DFT results

formula & case & functional & remark & Hf 4f7/2 CEBE (vs. vacuum, calibrated to one measured line) [eV] \\
\hline
chlorinated monoclinic HfO2(-111), with 2.3 terminal Cl and 6.9 bridging Cl per nm² & surface Hf atom (bonded to 6 O and Cl; 2.9 Å below the surface's top heavy atom; one of 3 alike) & PBEsol ΔSCF on r2SCAN+rVV10 geometries & its lab check passed, but had no case like this; its calibration, in a metal, may not carry over; less sure for a transition metal in a compound & 22.85 \\